a-InGaZnO₄ + 1 H2O (incorporated molecularly or as 2 OH), at a site beside a void where it rests at charge 0 as two hydroxyls, with O bonded to Ga at 1.87 Å, In at 2.23 Å, and O bonded to Zn at 1.99 Å, In at 2.12 Å / r²SCAN (remark: a learned potential made the glass; not checked against measurements, and a related check on crystals missed; one site in one model) / energy of two hydroxyls relative to the intact molecule -0.20 eV